* NbRh [Pmma]: r²SCAN computed E_gap 0.00 eV [experimental value: band gap = 0 eV (B19, a metal, no gap)]
* Ga2TeS5 [P1]: TPSSh computed E_gap 2.42 eV